formula; case; functional; remark; ¹⁷O quadrupolar coupling constant C_Q [MHz]
melt-quenched amorphous InGaZnO₄ (quench rate 270 K/ps); "O atom (bonded to 2 Ga and 1 Zn; 3.60 Å from the defect) at interstitial H (charge -1; as a hydroxyl; nearest metals Ga at 2.5 Å, Ga at 2.6 Å, Zn at 2.6 Å, Ga at 2.8 Å and Zn at 2.9 Å)"; HSE06 on r²SCAN geometries; "such values missed their lab check; a learned potential made the glass; it may ionize in a larger cell; metals trap two of the electrons, and in HSE06 such forms are almost never as stable as charge +1; the sign means little, as η is near 1"; 4.01